DFT results

cubic LiPd₂Sn [Fm-3m]
functional: r²SCAN, for the best-conducting or the mean polarisation
remark: above a zero of ε1 at 2.94 eV that is too damped to count
first plasmon energy E_p (best-conducting or mean polarisation): 12.49 eV

Nb4SiSb2 [I4/mcm]
functional: r²SCAN, for the best-conducting or the mean polarisation
remark: above a zero of ε1 at 0.83 eV that is too damped to count
first plasmon energy E_p (best-conducting or mean polarisation): 20.31 eV

cubic BaInNb₂O₆ [Fm-3m], wavelength: 633, thickness: 10
functional: r²SCAN, for the best-conducting or the mean polarisation
first plasmon energy E_p (best-conducting or mean polarisation): 1.47 eV

monoclinic Al₂MgN₁₁Zr₇ [Cm], wavelength: 555, thickness: 200
functional: r²SCAN, for the best-conducting or the mean polarisation
remark: above a zero of ε1 at 1.73 eV that is too damped to count
first plasmon energy E_p (best-conducting or mean polarisation): 15.58 eV

cubic MgPtSn [F-43m]
functional: r²SCAN, for the best-conducting or the mean polarisation
first plasmon energy E_p (best-conducting or mean polarisation): 2.86 eV

tetragonal SeTaW [P4/nmm]
functional: r²SCAN, for the best-conducting or the mean polarisation
remark: above a zero of ε1 at 2.38 eV that is too damped to count
first plasmon energy E_p (best-conducting or mean polarisation): 23.04 eV

orthorhombic Al₅Mg [Cmcm]
functional: r²SCAN, for the best-conducting or the mean polarisation
first plasmon energy E_p (best-conducting or mean polarisation): 15.02 eV

rhombohedral BiPbTe₂ [R-3m]
functional: r²SCAN, for the best-conducting or the mean polarisation
remark: above a zero of ε1 at 1.44 eV that is too damped to count
first plasmon energy E_p (best-conducting or mean polarisation): 6.53 eV

α-ThSi2-type lanthanum disilicide
functional: r²SCAN, for the best-conducting or the mean polarisation
remark: above a zero of ε1 at 2.67 eV that is too damped to count
first plasmon energy E_p (best-conducting or mean polarisation): 14.53 eV

NaLa3O4 [Pm-3m]
functional: r²SCAN, for the best-conducting or the mean polarisation
first plasmon energy E_p (best-conducting or mean polarisation): 2.37 eV

tetragonal BaLaNbO₆V [P-42₁m]
functional: r²SCAN, for the best-conducting or the mean polarisation
remark: above a zero of ε1 at 0.81 eV that is too damped to count
first plasmon energy E_p (best-conducting or mean polarisation): 13.39 eV

monoclinic Al₂Mo₂Nb₃Tc [C2]
functional: r²SCAN, for the best-conducting or the mean polarisation
remark: above a zero of ε1 at 0.17 eV that is too damped to count
first plasmon energy E_p (best-conducting or mean polarisation): 20.41 eV

V2CoNi [P4/mmm], wavelength: 1000, thickness: 10
functional: PBEsol, for the best-conducting or the mean polarisation
remark: above a zero of ε1 at 0.95 eV that is too damped to count
first plasmon energy E_p (best-conducting or mean polarisation): 13.71 eV

rhombohedral BiO₆TiW [R3]
functional: r²SCAN, for the best-conducting or the mean polarisation
first plasmon energy E_p (best-conducting or mean polarisation): 1.57 eV

trigonal Ag₃O₅Rb₁₂ [P321]
functional: r²SCAN+rVV10, for the best-conducting or the mean polarisation
first plasmon energy E_p (best-conducting or mean polarisation): 1.92 eV

tetragonal AuGaMg [P4/nmm]
functional: r²SCAN, for the best-conducting or the mean polarisation
first plasmon energy E_p (best-conducting or mean polarisation): 11.71 eV

orthorhombic LaNb₂O₆ [Pmma]
functional: r²SCAN, for the best-conducting or the mean polarisation
first plasmon energy E_p (best-conducting or mean polarisation): 1.67 eV

orthorhombic Bi₂CaHfLa₂O₄ [Amm2]
functional: r²SCAN, for the best-conducting or the mean polarisation
first plasmon energy E_p (best-conducting or mean polarisation): 2.04 eV

cubic Cu₉Si₂Zn₂ [I-43m]
functional: r²SCAN, for the best-conducting or the mean polarisation
remark: above a zero of ε1 at 0.46 eV that is too damped to count
first plasmon energy E_p (best-conducting or mean polarisation): 15.42 eV

rhombohedral HgMg₂ [R-3m]
functional: r²SCAN, for the best-conducting or the mean polarisation
first plasmon energy E_p (best-conducting or mean polarisation): 9.75 eV

orthorhombic CaNa₈Pd [Cmcm]
functional: r²SCAN, for the best-conducting or the mean polarisation
first plasmon energy E_p (best-conducting or mean polarisation): 6.54 eV

cubic Al₃CrN₃₂Zr₂₄ [Pm-3m], wavelength: 555, thickness: 200
functional: r²SCAN, for the best-conducting or the mean polarisation
first plasmon energy E_p (best-conducting or mean polarisation): 1.94 eV

cubic H₂₄Ni₇Sr₈ [Pm-3m], wavelength: 555, thickness: 200
functional: PBEsol, for the best-conducting or the mean polarisation
remark: above a zero of ε1 at 1.90 eV that is too damped to count
first plasmon energy E_p (best-conducting or mean polarisation): 12.58 eV

cubic FMg₃N₃Ta [Pm-3m]
functional: r²SCAN, for the best-conducting or the mean polarisation
first plasmon energy E_p (best-conducting or mean polarisation): 2.22 eV

hexagonal Cu₃NaS₃ [P6₃/mmc]
functional: r²SCAN, for the best-conducting or the mean polarisation
first plasmon energy E_p (best-conducting or mean polarisation): 2.08 eV

tetragonal AsS₃Y₄ [I4/mmm]
functional: r²SCAN, for the best-conducting or the mean polarisation
first plasmon energy E_p (best-conducting or mean polarisation): 2.31 eV

monoclinic IrO₅Y [C2/c]
functional: r²SCAN, for the best-conducting or the mean polarisation
remark: above a zero of ε1 at 0.68 eV that is too damped to count
first plasmon energy E_p (best-conducting or mean polarisation): 8.75 eV

monoclinic CdRhSr₂ [P2₁/m]
functional: r²SCAN, for the best-conducting or the mean polarisation
first plasmon energy E_p (best-conducting or mean polarisation): 5.61 eV

cubic La₄NiTe₄ [P-43m]
functional: r²SCAN, for the best-conducting or the mean polarisation
remark: above a zero of ε1 at 1.67 eV that is too damped to count
first plasmon energy E_p (best-conducting or mean polarisation): 10.59 eV

trigonal AuSbTe₄ [P-3m1], wavelength: 633, thickness: 10
functional: r²SCAN+D4, for the best-conducting or the mean polarisation
remark: above a zero of ε1 at 6.18 eV that is too damped to count
first plasmon energy E_p (best-conducting or mean polarisation): 16.69 eV

monoclinic In₂O₆SnTa₂ [C2/m]
functional: r²SCAN+rVV10, for the best-conducting or the mean polarisation
first plasmon energy E_p (best-conducting or mean polarisation): 3.85 eV

SbTe [Fm-3m]
functional: r²SCAN+rVV10, for the best-conducting or the mean polarisation
first plasmon energy E_p (best-conducting or mean polarisation): 5.45 eV